Computed values

Calculations on a surface Ir atom (bonded to 9 Ir, and to Mo of the adsorbate; 1.3 Å below the adsorbate-free surface's top heavy atom) beside reacted MoCl5 (split into Cl4Mo (on Ir and O) and Cl (on Ir)) on Ir(111), with a quarter layer of O in fcc hollows (2×2) (coverage 0.98 per nm²) with r²SCAN on r²SCAN+rVV10 geometries (remark: other products may be lower) yield a ground-state Bader charge of Ir of -0.16 e and a Bader charge of Ir with the core hole (hole charge included) of -0.31 e. Calculations on Ti<sub>Zr</sub>-Si<sub>Zr</sub> in monoclinic ZrO<sub>2</sub> (charge +1, spin 1/2, about C1 symmetry, nucleus: Zr with 7 O at 2.04 to 2.28 Å, 2.18 Å from the atom with the most spin) with hybrid DFT (HSE06) (remark: a lower, rearranged state exists; the isotropic part is numerically unsure by about 3 MHz; the isotropic part lacks core polarization) yield a ⁹¹Zr hyperfine interaction tensor eigenvalue closest to zero of 3.90 MHz, an intermediate-magnitude principal value of the ⁹¹Zr hyperfine tensor of 6.49 MHz and an A(⁹¹Zr) principal value (largest in magnitude) of 6.98 MHz. Calculations on the etch step (*Si)Si(OH)3 + H2O(g) → *SiH + Si(OH)4(g) (H2O breaking the last Si-Si back bond; once the site has reacted with 2 H2O) on H/Si(110) at a coverage of one H on every top-layer Si atom (periodic slab with a lateral area of 1.25 nm²) with HSE06-D3(BJ)//r²SCAN+rVV10 with a CCSD(T) cluster correction (remark: r2SCAN+rVV10 missed its lab check on barriers; may include the relief of strain in an etched pit) yield a transition-state energy relative to the adsorbed products of 3.64 eV. With ωB97X-D3(BJ), we obtain for the transition state of the gas-phase ligand exchange Sb(N(CH3)2)3 + BH3 → SbH(N(CH3)2)2 + BH2N(CH3)2 (singlet path) an interatomic distance R(Sb-N) of the cleaving bond of 2.61 Å, a Mayer bond index of the breaking Sb···N bond of 0.18, an interatomic distance R(B-H) of the cleaving bond of 1.43 Å, a Mayer bond index of the breaking B···H bond of 0.41, a Sb···H separation in the nascent bond of 1.82 Å and a Mayer bond index for the forming Sb-H bond of 0.52. Calculations on the point defect Au<sub>Si</sub> in 4H-SiC (4H polytype, charge 0, spin 3/2, on the hexagonal site of Si, about C3v symmetry, nucleus: C with 3 Si at 1.85 Å and 1 Au at 2.13 Å, 2.13 Å from the atom with the most spin) with DD-PBE0 on HSE06 geometries yield an isotropic HFCC for ¹³C of 12.7 MHz, a ¹³C anisotropic hyperfine parameter b (A∥ = a + 2b) of 10.1 MHz and a N↑ − N↓ in the atom's Voronoi cell of 0.369 electrons. Calculations on Al on Hf's site in HfO2 (Pca21) (net spin 1 μB at charge 0 and 0 μB at charge -1) with HISS (remark: the same atoms are lower as another defect; such values missed their lab check) yield a lattice relaxation energy in charge state 0, starting from the relaxed structure of charge state -1 of 1.55 eV, an electron–phonon coupling strength (Huang–Rhys factor) in charge state 0, from the geometry of charge state -1 of 48, an effective phonon energy ħΩ in charge state 0, along the 0/-1 configuration coordinate of 28 meV, a lattice relaxation energy in charge state -1, starting from the relaxed structure of charge state 0 of 1.62 eV, an electron–phonon coupling strength (Huang–Rhys factor) in charge state -1, from the geometry of charge state 0 of 47 and an effective phonon energy ħΩ in charge state -1, along the 0/-1 configuration coordinate of 31 meV. Calculations on the reaction B-N-H* + SiH2Cl2 → B-N-SiH2Cl* + HCl (next cycle's ligand exchange; following N-H* + BCl3 → N-BCl2* + HCl and then N-BCl2* + NH3 → N-BCl(NH2)* + HCl and then N-BCl(NH2)* + NH3 → N-B(NH2)2* + HCl; the grafted B is bonded to one NH of the surface) on (0001)-oriented beta-Si<sub>3</sub>N<sub>4</sub> with surface concentrations of 6.0 NH<sub>2</sub>/nm2 and 6.0 NH/nm2 (periodic cell with a 1.50 nm² cross section) with rev-vdW-DF2//r²SCAN+rVV10 (remark: not checked against measurements) yield an adsorption energy E<sub>ads</sub> of the reactant (negative = exothermic) of -0.63 eV, an energy of the separated products relative to the separated reactants of 0.27 eV, an E(separated products) − E(separated reactants) at the best site found of 0.12 eV, a reaction energy ΔE from non-interacting reactants to adsorbed products, desorption not included of -0.86 eV and an energy required to desorb the gaseous product of 1.12 eV. With RPBE ΔSCF on r²SCAN+rVV10 geometries, we obtain for a Mg atom (bonded to 4 C, and to 3 Mo of the surface) of intact adsorbed MgCp2 on bare Mo(110) slab (θ = 0.89 nm⁻²) (remark: its lab check passed, but had no case like this; partly dissociated, with a bond stretched by over 18%; its calibration, in a metal, may not carry over) a Mg 2p3/2 BE (vs. E<sub>F</sub>, one-point calibration to experiment) of 49.77 eV. Calculations on the reaction SiH3SiHSiH3* → SiH3SiH* + SiH3* on Si-terminated Mo5Si3(110) with RPBE//rev-vdW-DF2 yield an activation energy from the adsorbed reactant of 0.42 eV. Calculations on near-interface oxygen vacancy in a-ZrO<sub>2</sub>/a-Al<sub>2</sub>O<sub>3</sub> (0.1 Å from interface 1 on the amorphous Al<sub>2</sub>O<sub>3</sub> side) with DFT (r2SCAN) (remark: one site in one model; the glass itself may hold the carrier; the defect moves or rebonds away from this site; a lower structure may be missing; the same calculation in HSE06 missed its lab check) yield a (+2/+1) charge transition level above the VBM of amorphous ZrO<sub>2</sub> of 3.65 eV. Calculations on V<sub>B</sub>-Si<sub>B</sub> in zinc blende BN (most stable geometry for each charge state) with hybrid DFT (HSE06) (remark: not checked against measurements) yield a (-/2-) thermodynamic transition level above the valence band edge of 2.98 eV, a pressure coefficient of ε(-1/-2) − E<sub>V</sub> of 6 meV/GPa and a pressure coefficient of E<sub>C</sub> − ε(-1/-2) of -3 meV/GPa. Calculations on Cr on Ge's site in rutile GeO2 (P42/mnm) (charge -1, spin 3/2, about D2h symmetry, nucleus: O with 3 Ge at 1.87 to 1.92 Å, 3.94 Å from the atom with the most spin, mean of 8 alike) with DD-PBE0 on HSE06 geometries yield an isotropic ¹⁷O hyperfine constant A<sub>iso</sub> of -0.37 MHz, an anisotropic part b of the ¹⁷O hyperfine interaction (A∥ = a<sub>iso</sub> + 2b) of -0.20 MHz, an e²qQ/h for ¹⁷O of 7.98 MHz and a N↑ − N↓ in the atom's Voronoi cell of 0.001 electrons. Calculations on a free-standing (01-11) film of 6 cation layers cut from hexagonal (P-3m1) La<sub>2</sub>O<sub>3</sub> (2×1 slab supercell, top and bottom each binding 3 NH<sub>3</sub> per 55 Å² cell, (hkl) in the 3.9 × 3.9 × 6.1 Å setting) with r²SCAN+rVV10 (remark: not checked against measurements) yield a mean Bader charge q<sub>B</sub> of μ_3-O at the surface of -1.35 e, an average metal–oxygen bond distance for surface O bonded to 4 cations of 2.45 Å, a mean Bader charge q<sub>B</sub> of μ_4-O at the surface of -1.37 e, an average metal–oxygen bond distance for surface O bonded to 5 cations of 2.63 Å, a mean Bader charge q<sub>B</sub> of μ_5-O at the surface of -1.40 e and an average metal–OH bond length of surface μ_3-OH of 2.60 Å. With DFT (r2SCAN), we obtain for Mn_Si at the Σ3 (112)[1-10] STGB in fluorite-type CoSi<sub>2</sub> (0.96 solute atoms/nm²) a shortest manganese-silicon distance of 2.40 Å, a shortest manganese-cobalt distance of 2.40 Å, a Bader charge q<sub>B</sub> of the Mn impurity of 0.66 e, an extra boundary-normal displacement of the grains compared with the clean boundary (positive = expansion) of 0.00 Å and a moment on the Mn solute atom of 3.24 Bohr magnetons. Calculations on Li diffusing by the vacancy mechanism in trigonal Ni<sub>2</sub>Al<sub>3</sub> (P-3m1) (Ni sublattice, paired with V_Ni, rich limits at the elemental references or the onset of spontaneous vacancy formation, other compounds not considered) with DFT (r2SCAN) (remark: this method missed its lab check; the whole cell distorts, so it may depend on the cell's size; diffusion in real samples may be far faster) yield an activation energy for diffusion including vacancy formation in the nickel-rich limit of 4.71 eV and an activation energy for diffusion including vacancy formation in the aluminum-rich limit of 3.11 eV. With hybrid DFT (HSE06), we obtain for Zr<sub>Si</sub>-C<sub>Si</sub> in alpha-quartz SiO<sub>2</sub> (charge +1, spin 1/2, about C1 symmetry, nucleus: Si with 4 O at 1.61 to 1.62 Å, 3.91 Å from the atom with the most spin) a N↑ − N↓ in the atom's Voronoi cell of 0.000 electrons. Calculations on the reaction SiH3CH3* → CH3* + SiH3* on Si-terminated PtSi(011) (axes b < a < c) precovered with 3.8 CH2CHCH2 per nm² (1.58 nm² cell) with rev-vdW-DF2 (remark: this method missed its lab check on clean surfaces' barriers; the barrier may be too high, as the path starts above the reactants' lowest state) yield an activation energy from the adsorbed reactant of 2.26 eV, a transition-state energy relative to the separately adsorbed products of 2.76 eV, a TS energy vs. gas-phase reactant of 1.90 eV and a ΔE<sub>a</sub>,app (covered − clean), with gas-phase reference states of 0.97 eV. Calculations on the V_O+H complex in a-SnZnO with Sn:Zn = 2:1 (mean over sites, E<sub>F</sub> = E<sub>CBM</sub>, vs. ½O<sub>2</sub> and ½H<sub>2</sub>) with DD-PBE0 (remark: a learned potential made the glass; not checked against measurements; some of its traps are shallow in r2SCAN, and may ionise in a larger cell; at some sites another trap is over 1 eV lower) yield a charged-state formation energy (q = -1) of 3.94 eV. Calculations on a Zn atom (bonded to 4 O; 3.99 Å from the defect) at an O vacancy holding two H (charge +2; as one H on metal and a hydroxyl; the missing O was bonded to 2 In and 1 Zn; nearest metals Zn at 1.9 Å, In at 2.0 Å, In at 2.0 Å, In at 3.2 Å and Zn at 3.9 Å) in amorphous indium zinc oxide with an atomic In:Zn ratio of 1:2 with DFT (r2SCAN) (remark: not checked against measurements; a learned potential made the glass; without the cell's charged background, about 0.2 eV higher per unit of positive charge; with the core hole its sign may differ) yield an initial-state Zn 1s binding energy relative to the average for zinc in the defect-free film of 0.52 eV and an initial-state ΔBE(Zn 1s) vs. the same atom without the defect of 0.39 eV. Calculations on the surface reaction PtF<sub>3</sub>_ads → PtF<sub>2</sub>_ads + F_ads on single-crystal Pt(111) with RPBE//rev-vdW-DF2 (remark: this method puts whole depositions too far uphill) yield a reaction energy at infinite separation of the adsorbed species of 0.42 eV. Calculations on an N atom (in C6H16HfN2; bonded to 2 C and Hf, and to Ga of the surface) of the adsorbed product of the step O-H* + O-Hf(NEtMe)3* → (O)2Hf(NEtMe)2* + HNEtMe (earlier: Hf(NEtMe)4 binds at O-H and loses NEtMe as HNEtMe) on OH-terminated amorphous InGaZnO<sub>4</sub> (6.9 OH nm⁻²) (θ = 0.86 nm⁻²) with r²SCAN on r²SCAN+rVV10 geometries (remark: one small patch, and a learned potential made the glass; the surface is metastable, as it has a lower form; the product may have lower forms) yield a ground-state Bader charge of N of -1.28 e, a Bader charge of N with the core hole (hole charge included) of -1.19 e and an adsorbate Bader electron gain in the core-hole state (overstates charge transfer) of 0.32. Calculations on InGaZnO4 (R3m) with Br on 1.56% of the O sites (7.7×10²⁰ cm⁻³) (crystal with Ga and Zn in separate layers, periodic array of neutral dopants, site beside 1 Ga and 3 Zn, at the undoped r2SCAN lattice, no spin-orbit coupling) with LAK on r²SCAN geometries (remark: the same calculation in HSE06 missed its lab check) yield a calculated ΔE<sub>g</sub> (undoped host, same electron density, jellium background) of 0.010 eV, an upward shift of the absorption onset energy (pristine host, same electron density, uniform neutralising background) of 0.990 eV, an optical effective mass of the undoped host with the same number of electrons added in a jellium background of 0.393 m0 and a bare plasma frequency ω<sub>p</sub> of the dopant-free host with equally many electrons in jellium of 1.64 eV. With HISS, we obtain for a Si dangling bond (backed by three Si) near the interface of HfO2 on Si(001) (0.7 Å into the Si from interface 2, the lower (001) face of Si against HfO2, total charge 0, reaction: Si• + HF → Si-F + H) (remark: one path at one site in one model; the released atom ends up bonded, not free; more than one step, with one saddle converged; the reactants have a lower arrangement; a carrier stays in the bands, so the reacting atoms have another charge; not checked against measurements) a barrier for the forward reaction of 0.25 eV. With hybrid DFT (HSE06), we obtain for free-standing 2H-MoTe<sub>2</sub> monolayer with an Mn interstitial inside the layer (remark: such values missed their lab check) a (+/0) thermodynamic transition level above the valence band edge of 0.43 eV, a (+/0) thermodynamic transition level below the conduction band edge of 1.14 eV, an ε(+1/0) − E<sub>vac</sub> of -4.78 eV, a (0/-) thermodynamic transition level above the valence band edge of 1.40 eV, a (0/-) thermodynamic transition level below the conduction band edge of 0.17 eV and an ε(0/-1) − E<sub>vac</sub> of -3.82 eV. With HISS, we obtain for an O dangling bond (backed by one Si) with added H near the interface of SiO2 on Si(001) under 1.5% biaxial compression (5.4 Å from interface 1 on the amorphous SiO<sub>2</sub> side) (remark: one site in one model; a nearby site is lower; a lower state of another sort isn't counted; a lower structure may be missing; the same calculation in HSE06 missed its lab check) a passivation energy relative to H<sub>2</sub> molecules (negative if exothermic) with the Fermi level at Si midgap of -2.67 eV. With binary-encounter-Bethe (BEB) theory on G0W0 levels//ωB97X-D3(BJ), we obtain for gaseous Te(NH2)(NEtMe) (name: amido(ethylmethylamido)tellurium) (remark: this method missed its lab check) a σ<sub>max</sub> (total electron-impact ionization) of 20.0 Å². Calculations on V<sub>C</sub>-Mg<sub>C</sub> in diamond (C) (M<sub>tot</sub> = 1 μ_B at q = +1, M<sub>tot</sub> = 0 μ_B at q = 0) with r²SCAN + one-dimensional multiphonon theory with HSE06 coupling (remark: the spin is unsure; may be a broken-symmetry spin state; such values missed their lab check badly, and real capture can be far faster) yield a direct NMP hole capture cross section, 300 K, charge state 0 of 2.3e-16 cm². Calculations on a Zn atom (bonded to 4 O; 3.47 Å from the defect) at an O vacancy holding one H (charge +1; as H on metal; the missing O was bonded to 1 In and 3 Zn; nearest metals Zn at 2.1 Å, Zn at 2.2 Å, Zn at 2.4 Å, In at 2.4 Å and Zn at 3.1 Å) in amorphous indium zinc oxide with an atomic In:Zn ratio of 1:5 with LAK on r²SCAN geometries (remark: such values missed their lab check; a learned potential made the glass) yield a ⁶⁷Zn quadrupole coupling constant (C_Q) of -14.4 MHz. Calculations on the reaction AlH(iPr-amd)* → AlH* + iPr-amd* on Co(0001) (iPr-amd: N,N'-diisopropylacetamidinate) with RPBE//rev-vdW-DF2 yield an activation energy from the adsorbed reactant of 0.65 eV. With HISS, we obtain for the point defect Fe<sub>i</sub> in corundum (Al<sub>2</sub>O<sub>3</sub>) (spin magnetic moments of 2 and 3 μB in charge states +2 and +1, respectively, metastable in charge state +2) (remark: a lower electronic state was found; such values missed their lab check) an emission linewidth at 0 K for electron capture by the +2 charge state of 0.88 eV and a full width at half maximum of the emission band at 0 K for hole capture at charge +1 of 0.83 eV. With LDA on r²SCAN+rVV10 geometries, we obtain for a free-standing (100) film of 8 cation layers cut from rock salt (Fm-3m) AlN (2×2 cell, with 2 HF taken up on each face per 32 Å² cell) (remark: not checked against measurements) an E<sub>parent</sub> − E<sub>wurtzite</sub>, wurtzite being P63mc of 188.1 meV per cation. Calculations on the reaction Ni(CH2CHCH2)(Cp)* → Ni(CH2CHCH)(Cp)* + H* on Si-terminated NiSi2(111) precovered with 5.2 H per nm² (simulation cell of 1.15 nm² in the surface plane) with rev-vdW-DF2 yield a C-H separation at the saddle point for the dissociating bond of 1.51 Å, an imaginary frequency of the transition state (magnitude, rigid slab) of 701 cm-1, a net adsorbate charge at the transition state from Bader analysis of -0.76 e and a zero-point energy correction to the forward activation energy of -0.21 eV.